First-principles data

* Zr2Ru3Sb2 [No. 160], (10-11) facet, terminated by Zr over Ru, Sb, Ru, Zr and Ru, from the bulk band edges: DFT (r2SCAN) ionisation energy 3.05 eV
* orthorhombic-I ZrO2 [Pbca], (001) surface, ending in O over Zr, from the bulk band edges: DFT (r2SCAN) ionisation energy 7.67 eV
* ordered Sc2Se0.5S2.5 [No. 12], (100) facet, terminated by Sc over 2 S, from the bulk band edges: hybrid DFT (HSE06) ionisation energy 5.88 eV
* Pr2Ta2O7Cl2 [No. 12], (100) facet, terminated by Cl (out of OCl) over Pr, O (out of OCl) and O, from the bulk band edges: hybrid DFT (HSE06) (remark: 4f levels left out) ionisation energy 8.83 eV
* half-Heusler TaRuSb, (111) facet, terminated by Ta over Ru, from the bulk band edges: DFT (r2SCAN) ionisation energy 4.14 eV
* Ba2InSbO6 [Fm-3m], (110) surface, ending in 2 O over Ba2InSbO2, from the bulk band edges: hybrid DFT (HSE06) ionisation energy 7.16 eV
* Cr2O3 (chromium(III) oxide) [No. 167], (10-11) facet, terminated by O over Cr, O and Cr, from the bulk band edges: hybrid DFT (HSE06) ionisation energy 7.20 eV
* ordered ZnSnSb1.5P0.5 [No. 5], (100) facet, terminated by a half layer of Sb over ZnSn, from the bulk band edges: hybrid DFT (HSE06) ionisation energy 4.83 eV
* ordered Ge0.3125Si0.6875 [No. 8], (001) facet, terminated by a half layer of Ge over Si, from the bulk band edges: DFT (r2SCAN) ionisation energy 4.85 eV
* BaLu2O4 [No. 227], (100) facet, terminated by a half layer of Ba over 2 O, from the bulk band edges: DFT (r2SCAN) ionisation energy 4.29 eV
* BaAl2Se4 [P4/nbm], (100) surface, ending in 2 Se over BaAl2, from the bulk band edges: r²SCAN+rVV10 ionisation energy 6.37 eV
* delafossite copper gallium oxide [No. 166], (11-20) facet, terminated by CuGaO2 over CuGaO2, from the bulk band edges: hybrid DFT (HSE06) ionisation energy 5.42 eV